Simulation summary

At the r2SCAN level, Zn8Hf12N9 (No. 147) shows an E_f of -1.19 eV per atom. According to r2SCAN, Cs2Rb3Sr2Ta2O8F3 (No. 5) has a bulk modulus B of 34 GPa.